Calculations on CrPd$_5$Ru$_3$ in Imm2 with MS-B86bl (remark: doubtful: it includes the strain energy of another functional's geometry) yield a ΔE$_{mix}$ vs. I4/mmm CrRu$_8$ and I4/mmm CrPd$_8$ of 132.6 meV atom⁻¹.